the Ba0.5Sr0.5Hf0.75Sn0.25O3/Bi0.5La0.5LuO3 heterojunction, pseudomorphic on Ba0.5Sr0.5Hf0.75Sn0.25O3(001) was studied in a dielectric-dependent hybrid with spin–orbit coupling, where its VBM of the first layer relative to the second layer equals -1.364 eV, its calculated energy gap of the first layer equals 6.441 eV and its calculated energy gap of the second layer equals 3.948 eV.
Within r2SCAN, the LaSe–4H-SiC (000-1) interface is found to have an interface energy per unit area of 2.09 J m⁻².
the KNbO3/BaTiO3 heterojunction, pseudomorphic on KTaO3(001) was studied in a dielectric-dependent hybrid with spin–orbit coupling, where its VBM of the first layer relative to the second layer equals -0.056 eV, its calculated energy gap of the first layer equals 2.902 eV and its calculated energy gap of the second layer equals 3.197 eV.
Within r2SCAN, ZrNi2Si2 on AlGaN2(0001) is found to have an interface energy per unit area of 0.47 J m⁻².